Computed values

formula & space group & method & remark & result \\
\hline
CuLaSrSbO$_6$ & #7 & r²SCAN & - & stiffness coefficient c$_{44}$ 65.5 GPa; stiffness coefficient c$_{55}$ 62.7 GPa; stiffness coefficient c$_{66}$ 60.2 GPa; stiffness coefficient c$_{15}$ -18.8 GPa; stiffness coefficient c$_{25}$ -1.7 GPa; stiffness coefficient c$_{35}$ 4.2 GPa \\
Ir$_2$NbTaCa & #119 & r²SCAN & - & stiffness coefficient c$_{11}$ 251 GPa; stiffness coefficient c$_{12}$ 128 GPa; stiffness coefficient c$_{13}$ 117 GPa; stiffness coefficient c$_{33}$ 221 GPa; stiffness coefficient c$_{44}$ 48.1 GPa; stiffness coefficient c$_{66}$ 70.4 GPa \\
IrRhV$_2$ & #65 & r²SCAN & - & stiffness coefficient c$_{44}$ 178 GPa; stiffness coefficient c$_{55}$ 141 GPa; stiffness coefficient c$_{66}$ 143 GPa \\
Pt$_2$NiCa$_2$ & #71 & r²SCAN & - & stiffness coefficient c$_{11}$ 189 GPa; stiffness coefficient c$_{12}$ 91.2 GPa; stiffness coefficient c$_{13}$ 43.1 GPa; stiffness coefficient c$_{22}$ 211 GPa; stiffness coefficient c$_{23}$ 50.1 GPa; stiffness coefficient c$_{33}$ 143 GPa \\
C8H6BrIN2O3 & P-1 & r²SCAN+rVV10 & - & stiffness coefficient c$_{45}$ -3.1 GPa; stiffness coefficient c$_{46}$ 0.6 GPa; stiffness coefficient c$_{56}$ -1.5 GPa \\
Sn$_2$Hg$_3$Ag$_4$Se$_9$ & #1 & r²SCAN+rVV10 & - & stiffness coefficient c$_{45}$ 1.5 GPa; stiffness coefficient c$_{46}$ 5.3 GPa; stiffness coefficient c$_{56}$ 0.5 GPa \\
Ga2SbP & I-42d & r²SCAN & - & stiffness coefficient c$_{11}$ 112 GPa; stiffness coefficient c$_{12}$ 46.0 GPa; stiffness coefficient c$_{13}$ 47.3 GPa; stiffness coefficient c$_{33}$ 109 GPa; stiffness coefficient c$_{44}$ 57.0 GPa; stiffness coefficient c$_{66}$ 55.6 GPa \\
Y2Pt4GeSi3 & P-4m2 & r²SCAN & - & stiffness coefficient c$_{11}$ 230 GPa; stiffness coefficient c$_{12}$ 98.1 GPa; stiffness coefficient c$_{13}$ 147 GPa; stiffness coefficient c$_{33}$ 231 GPa; stiffness coefficient c$_{44}$ 63.5 GPa; stiffness coefficient c$_{66}$ 15.0 GPa \\
Pd$_{21}$Mn$_{11}$ & #123 & r²SCAN & - & stiffness coefficient c$_{11}$ 200 GPa; stiffness coefficient c$_{12}$ 110 GPa; stiffness coefficient c$_{13}$ 138 GPa; stiffness coefficient c$_{33}$ 202 GPa; stiffness coefficient c$_{44}$ 94.3 GPa; stiffness coefficient c$_{66}$ 72.4 GPa \\
AlGa$_4$Mg$_2$ & #139 & r²SCAN & - & stiffness coefficient c$_{11}$ 114 GPa; stiffness coefficient c$_{12}$ 53.5 GPa; stiffness coefficient c$_{13}$ 28.7 GPa; stiffness coefficient c$_{33}$ 128 GPa; stiffness coefficient c$_{44}$ 33.7 GPa; stiffness coefficient c$_{66}$ 32.1 GPa \\
Th2Ag & I4/mcm & r²SCAN & - & stiffness coefficient c$_{11}$ 110 GPa; stiffness coefficient c$_{12}$ 61.6 GPa; stiffness coefficient c$_{13}$ 56.9 GPa; stiffness coefficient c$_{33}$ 101 GPa; stiffness coefficient c$_{44}$ 30.6 GPa; stiffness coefficient c$_{66}$ 18.7 GPa \\
SnIn$_2$Zn$_2$ & #10 & r²SCAN & elastically unstable & stiffness coefficient c$_{44}$ -8.8 GPa; stiffness coefficient c$_{55}$ 2.1 GPa; stiffness coefficient c$_{66}$ 13.0 GPa; stiffness coefficient c$_{15}$ 0.2 GPa; stiffness coefficient c$_{25}$ 1.2 GPa; stiffness coefficient c$_{35}$ -1.2 GPa \\
FeGeF$_6$ & #2 & r²SCAN+U & - & stiffness coefficient c$_{24}$ 23.2 GPa; stiffness coefficient c$_{25}$ -6.3 GPa; stiffness coefficient c$_{26}$ -6.0 GPa; stiffness coefficient c$_{34}$ -2.2 GPa; stiffness coefficient c$_{35}$ -0.9 GPa; stiffness coefficient c$_{36}$ 1.7 GPa \\
Ni$_4$LuB & #191 & r²SCAN & - & stiffness coefficient c$_{11}$ 294 GPa; stiffness coefficient c$_{12}$ 112 GPa; stiffness coefficient c$_{13}$ 126 GPa; stiffness coefficient c$_{33}$ 337 GPa; stiffness coefficient c$_{44}$ 78.4 GPa \\
rhodium(V) fluoride & #15 & r²SCAN+rVV10 & - & stiffness coefficient c$_{11}$ 42.2 GPa; stiffness coefficient c$_{12}$ 11.1 GPa; stiffness coefficient c$_{13}$ 20.0 GPa; stiffness coefficient c$_{22}$ 36.8 GPa; stiffness coefficient c$_{23}$ 10.1 GPa; stiffness coefficient c$_{33}$ 115 GPa \\
Cr$_2$Ti$_3$NbP$_6$O$_{24}$ & #1 & r²SCAN+U & - & stiffness coefficient c$_{24}$ -6.1 GPa; stiffness coefficient c$_{25}$ 6.6 GPa; stiffness coefficient c$_{26}$ 13.5 GPa; stiffness coefficient c$_{34}$ -8.0 GPa; stiffness coefficient c$_{35}$ 14.6 GPa; stiffness coefficient c$_{36}$ 5.3 GPa \\
SnIn$_2$Pt$_3$Y$_3$ & #38 & r²SCAN & - & stiffness coefficient c$_{44}$ 53.0 GPa; stiffness coefficient c$_{55}$ 60.2 GPa; stiffness coefficient c$_{66}$ 58.9 GPa \\
Ba2MgBi2 & Ibam & r²SCAN+rVV10 & - & stiffness coefficient c$_{44}$ 11.9 GPa; stiffness coefficient c$_{55}$ 17.7 GPa; stiffness coefficient c$_{66}$ 13.3 GPa \\
Zr6RuIn & R-3 & r²SCAN & - & stiffness coefficient c$_{15}$ -4.5 GPa \\
Ga$_2$Ir$_3$V & #123 & r²SCAN & - & stiffness coefficient c$_{11}$ 450 GPa; stiffness coefficient c$_{12}$ 105 GPa; stiffness coefficient c$_{13}$ 216 GPa; stiffness coefficient c$_{33}$ 318 GPa; stiffness coefficient c$_{44}$ 119 GPa; stiffness coefficient c$_{66}$ 90.9 GPa \\
CuPt$_3$Ca$_3$ & #63 & r²SCAN & - & stiffness coefficient c$_{44}$ 37.5 GPa; stiffness coefficient c$_{55}$ 28.6 GPa; stiffness coefficient c$_{66}$ 32.0 GPa \\
Tm$_2$(C$_2$O$_4$)$_3$·6H$_2$O & #2 & r²SCAN+rVV10 & - & stiffness coefficient c$_{24}$ -0.1 GPa; stiffness coefficient c$_{25}$ -5.3 GPa; stiffness coefficient c$_{26}$ 5.8 GPa; stiffness coefficient c$_{34}$ -18.5 GPa; stiffness coefficient c$_{35}$ -21.5 GPa; stiffness coefficient c$_{36}$ 24.5 GPa \\
Ga$_2$InNi & #63 & r²SCAN & - & stiffness coefficient c$_{44}$ 48.2 GPa; stiffness coefficient c$_{55}$ 75.2 GPa; stiffness coefficient c$_{66}$ 33.6 GPa \\
Sr3LaMn2W2O12 & P1 & r²SCAN+U & - & stiffness coefficient c$_{44}$ 76.1 GPa; stiffness coefficient c$_{55}$ 68.1 GPa; stiffness coefficient c$_{66}$ 58.0 GPa; stiffness coefficient c$_{14}$ -3.3 GPa; stiffness coefficient c$_{15}$ 7.9 GPa; stiffness coefficient c$_{16}$ 0.8 GPa \\
C$_{15}$H$_{11}$NO$_4$ & #2 & r²SCAN+rVV10 & - & stiffness coefficient c$_{45}$ 0.3 GPa; stiffness coefficient c$_{46}$ 1.3 GPa; stiffness coefficient c$_{56}$ 1.0 GPa \\
MgPd6Sb2 & C2/m & r²SCAN & - & stiffness coefficient c$_{11}$ 190 GPa; stiffness coefficient c$_{12}$ 117 GPa; stiffness coefficient c$_{13}$ 113 GPa; stiffness coefficient c$_{22}$ 160 GPa; stiffness coefficient c$_{23}$ 108 GPa; stiffness coefficient c$_{33}$ 204 GPa \\
CrRbI$_3$ & #15 & r²SCAN+U+rVV10 & - & stiffness coefficient c$_{46}$ -1.6 GPa \\
SrPd2Bi & Pmmn & r²SCAN+rVV10 & - & stiffness coefficient c$_{11}$ 108 GPa; stiffness coefficient c$_{12}$ 27.0 GPa; stiffness coefficient c$_{13}$ 40.0 GPa; stiffness coefficient c$_{22}$ 66.7 GPa; stiffness coefficient c$_{23}$ 35.3 GPa; stiffness coefficient c$_{33}$ 70.6 GPa \\
Ca7Ge6 & Pnma & r²SCAN & - & stiffness coefficient c$_{11}$ 77.8 GPa; stiffness coefficient c$_{12}$ 24.9 GPa; stiffness coefficient c$_{13}$ 30.3 GPa; stiffness coefficient c$_{22}$ 83.5 GPa; stiffness coefficient c$_{23}$ 30.1 GPa; stiffness coefficient c$_{33}$ 79.9 GPa \\
MnBO$_3$ & #2 & r²SCAN+U & - & stiffness coefficient c$_{45}$ 4.8 GPa; stiffness coefficient c$_{46}$ -10.6 GPa; stiffness coefficient c$_{56}$ -6.3 GPa \\
NbS4 & C2/c & r²SCAN+rVV10 & - & stiffness coefficient c$_{11}$ 86.8 GPa; stiffness coefficient c$_{12}$ 11.1 GPa; stiffness coefficient c$_{13}$ 34.3 GPa; stiffness coefficient c$_{22}$ 26.4 GPa; stiffness coefficient c$_{23}$ 8.9 GPa; stiffness coefficient c$_{33}$ 36.5 GPa \\
SnCu$_2$F$_8$ & #12 & r²SCAN & - & stiffness coefficient c$_{44}$ 15.9 GPa; stiffness coefficient c$_{55}$ 13.9 GPa; stiffness coefficient c$_{66}$ 24.6 GPa; stiffness coefficient c$_{15}$ -22.3 GPa; stiffness coefficient c$_{25}$ -1.8 GPa; stiffness coefficient c$_{35}$ -3.8 GPa \\